{"compound": "monoclinic La5 O12 Tc2", "space_group": "C2/m", "method": "r2SCAN", "mean Bader charge on lanthanum atoms [e]": 2.15, "mean Bader charge on technetium atoms [e]": 2.12, "mean Bader charge on oxygen atoms [e]": -1.25}
{"compound": "monoclinic K2 Sb1 Se4 Y1", "space_group": "P2/m", "method": "r2SCAN+rVV10", "mean Bader charge on potassium atoms [e]": 0.79, "mean Bader charge on yttrium atoms [e]": 1.97, "mean Bader charge on antimony atoms [e]": 1.10, "mean Bader charge on selenium atoms [e]": -1.16}